At the scalar-relativistic r2SCAN level, a free pair of neutral cobalt and zinc atoms (lowest electronic state found, positive if the Zn end is positive) shows a μ at 2 Å separation of 0.03 D and a μ at 2.2 Å separation of 0.14 D.
According to scalar-relativistic r2SCAN, a free pair of neutral fluorine and xenon atoms (lowest electronic state found, positive if the Xe end is positive) has a μ at 1.8 Å separation of 1.35 D, a μ at 2 Å separation of 2.18 D and a μ at 2.2 Å separation of 2.55 D.
According to scalar-relativistic r2SCAN, an isolated pair of neutral Cr and I atoms (lowest electronic state found, positive if the I end is positive) has a μ at 0.7 Å separation of -0.39 D, a μ at 0.8 Å separation of -2.86 D, a μ at 0.9 Å separation of -1.71 D, a μ at 1 Å separation of -0.19 D, a μ at 1.1 Å separation of -0.17 D and a μ at 1.2 Å separation of -0.13 D.
According to PBE0-D3(BJ), gaseous SiH2(NEt2)2 has a total dipole moment of 1.05 D, an E(HOMO) of -6.03 eV, a calculated H-L gap of 5.82 eV, a zero-point vibrational energy (ZPVE) of 778.3 kJ mol⁻¹, an absolute entropy at 298 K (standard state) of 522 J/(mol K) and a harmonic IR peak position of the most intense band of 2179 cm⁻¹.
At the ωB97M-V without VV10//ωB97X-D3(BJ) level, gaseous FeO(OH)2 (name: dihydroxooxoiron) shows a total dipole moment of 0.15 D.
At the PBE0-D3(BJ) level, gaseous RuH2(PF3)4 shows a permanent electric dipole moment of 0.02 D, a HOMO energy (E_HOMO) of -8.70 eV, a calculated H-L gap of 7.97 eV, a zero-point vibrational energy (ZPVE) of 154.5 kJ mol⁻¹ and a standard molar entropy S°_m(298 K) of 637 J/(mol K).
At the PBE0-D3(BJ) level, gaseous HfCp2Br2 shows a total dipole moment of 4.77 D, an E(HOMO) of -6.82 eV, a calculated H-L gap of 5.11 eV, a zero-point vibrational energy (ZPVE) of 450.7 kJ mol⁻¹, an absolute entropy at 298 K (standard state) of 493 J/(mol K) and a harmonic IR peak position of the most intense band of 836 cm⁻¹.
According to PBE0-D3(BJ), gaseous CF4 has a permanent electric dipole moment of 0.00 D, a HOMO energy (E_HOMO) of -12.65 eV, a calculated H-L gap of 12.66 eV, a zero-point vibrational energy (ZPVE) of 45.1 kJ mol⁻¹ and a standard molar entropy S°_m(298 K) of 261 J/(mol K).